| Crystal | System | Theory | Shortest C-Ti bond length between adsorbate and surface [Å] | Shortest F-Ti bond length between adsorbate and surface [Å] | Largest change in carbon-fluorine bond length on adsorption [Å] |
|---|---|---|---|---|---|
| CF3/TiN(100), clean surface | undissociated, 0.86 molecules/nm² | r²SCAN+rVV10 | 2.27 | 2.24 | 0.196 |